DFT results

According to r2SCAN, Mn₅Ge₃ [P6₃/mcm] has a mean atomic volume of 14.0 A^3/atom.
At the r2SCAN level, InMgCa₂ [Cmcm] shows a mean atomic volume of 30.0 A^3/atom.
According to r2SCAN, ordered In₀.₅Ga₀.₅ [P2₁/m] has a mean atomic volume of 22.5 A^3/atom.
According to r2SCAN, AlFr₃H₆ [Fm3̄m] has a mean atomic volume of 20.6 A^3/atom.
At the r2SCAN level, Cu₂PtMn [I4̄m2] shows a mean atomic volume of 13.2 A^3/atom.
According to r2SCAN, Rh₅NiSc₆ [Immm] has a mean atomic volume of 16.4 A^3/atom.
According to r²SCAN+U, K2NaPuO5 [Immm] has a mean atomic volume of 17.3 A^3/atom.
At the r2SCAN level, Ca5YMg6 [Immm] shows a mean atomic volume of 30.6 A^3/atom.
According to r²SCAN+rVV10, TbPrH₂I₄ [P6̄m2] has a mean atomic volume of 27.8 A^3/atom.
At the r2SCAN level, CuRhFe₂ [I4/mmm] shows a mean atomic volume of 12.5 A^3/atom.
According to r²SCAN+U, CoLi₂Rb₂O₄ [P1̄] has a mean atomic volume of 14.9 A^3/atom.
According to r2SCAN, Ti₂S₃ [R3̄c] has a mean atomic volume of 17.8 A^3/atom.